OFR2 run on Pd₅Ag₂Au in Cmmm (remark: doubtful: it includes the strain energy of another functional's geometry) finished: energy relative to the composition-weighted average of Pd₅Ag₃ and Pd₅Au₃ in their Cmmm forms = -3.648 meV atom⁻¹